Simulation summary

Compound	Symmetry	Theory	Remark	Hole eff. mass (directional harmonic avg.) [mₑ]
Mg2ZnCd3Se4Te2	P1	vdW-DF-cx	doubtful	0.291